Task: estimate the r2SCAN+rVV10 result for a short-circuited CoAl(110)/wurtzite AlN(0001)/CoAl(110) capacitor (8 cation planes thick, CsCl-type CoAl strained to fit the film, abrupt single-domain model, at the interface that the polarization points away from) (remark: not checked against measurements).
Answer: areal density of contacts from the film's Al to the electrode's Co 7.2 per nm², shortest length of contacts from the film's Al to the electrode's Co 2.58 Å, mean length of contacts from the film's Al to the electrode's Co 2.66 Å, areal density of contacts from the film's Al to the electrode's Al 9.6 per nm², shortest length of contacts from the film's Al to the electrode's Al 2.73 Å and mean length of contacts from the film's Al to the electrode's Al 2.78 Å

Q: What does r2SCAN+rVV10 give for a short-circuited CoSi2(110)/wurtzite AlN(0001)/CoSi2(110) capacitor (8 cation planes thick, fluorite-type CoSi2 strained to fit the film, abrupt single-domain model, at the interface that the polarization points away from) (remark: not checked against measurements)?
A: The areal density of contacts from the film's Al to the electrode's Co is 6.0 per nm², the shortest length of contacts from the film's Al to the electrode's Co is 2.49 Å, the mean length of contacts from the film's Al to the electrode's Co is 2.66 Å, the areal density of contacts from the film's Al to the electrode's Si is 7.2 per nm², the shortest length of contacts from the film's Al to the electrode's Si is 2.73 Å and the mean length of contacts from the film's Al to the electrode's Si is 2.74 Å.